Calculated properties

* HgMgSeTe (R3m), (11-20)-oriented surface, d$_{slab}$ = 11.2 Å: MACE-MPA-0+D3(BJ) (machine-learned potential) surface energy 0.34 J/m²